Simulation summary

formula  symmetry  case  method  remark  result
Ti₂ZnO(001) surface  Cmcm  thickness t = 10.3 Å  SevenNet-l3i5 (machine-learned potential)  -  surface formation energy 0.83 J/m2
ordered Hf₀.₅Zr₀.₅Pd₆In  I4/mmm  -  WC  -  computed electronic band gap 0.00 eV
wurtzite GaP  P63mc  Se substituting for Ga, 4.17% Se  DFT (PBEsol)  -  total spin magnetic moment of the cell 1 μB; maximum local spin moment 0.172 μB
MoW₃ReS₉Te  Cm  -  r2SCAN meta-GGA  doubtful: it includes the strain energy of another functional's geometry  formation energy referenced to the Cm phases of Mo₄ReS₉Te and W₄ReS₉Te 2.156 meV atom⁻¹
Mg₃SnSSe₃  Cm  -  HSE06 hybrid DFT  -  ΔH_f -1.12 eV/atom
TiNiSi4  C2/m  neutral B interstitial, 36-atom cell, from the pure elements  DFT-LDA  doubtful: it includes the strain energy of another functional's geometry  energy of formation 0.42 eV
CdAl₄Sb₄S(112̄0) surface  R3m  thickness t = 4.3 Å  r2SCAN meta-GGA  -  ionization potential 5.48 eV
ordered Hf₀.₂₅Zr₀.₂₅Ti₀.₅Se₂  -  two-dimensional crystal  HSE06 hybrid DFT  -  ionization potential 5.81 eV
La₆Sb₃As₂Te  C2/m  neutral vacant lanthanum site (VLa) (next to 3 As and 3 Sb), supercell size: 36 atoms, reference: pure elements  HSE06 hybrid DFT  doubtful: it includes the strain energy of another functional's geometry  energy of formation 5.26 eV
LaAuZnAs₂  P3m1  -  HSE06 hybrid DFT  -  electronic DOS in a window of about ±0.4 eV centered on the Fermi energy 0.035 states/eV per atom
L12 AuCu₃  -  germanium-for-gold substitution (GeAu), site fraction 1/8  MS-B86bl  -  electronic DOS in a window of about ±0.4 eV centered on the Fermi energy 0.299 states/eV per atom
LaPd₆Cu₆  C2/m  neutral vacant palladium site (VPd) (site 1 of 3), supercell size: 26 atoms, reference: pure elements  DFT (PBEsol)  -  energy of formation 1.51 eV
TiPt2Ga  Pmmn  neutral Ga vacancy, 32-atom cell  optPBE-vdW  -  electronic DOS in a window of about ±0.4 eV centered on the Fermi energy 0.557 states/eV per atom
PbSn₃Te₄  Cmmm  bismuth-for-tin substitution (BiSn) (site 1 of 2), site fraction 1/12  r2SCAN meta-GGA  -  energy of substitution 0.79 eV
ordered Cs₁.₅K₀.₅S  P4̄m2  neutral vacant potassium site (VK), 24-atom supercell  r2SCAN meta-GGA  -  mean outward displacement of first-shell atoms from the defect site 0.210 Å; maximum host-atom displacement Δr_max 0.220 Å
hexagonal PdTe(101̄0) surface  -  thickness t = 7.2 Å  r2SCAN+rVV10  doubtful: it includes the strain energy of another functional's geometry  surface formation energy 0.61 J/m2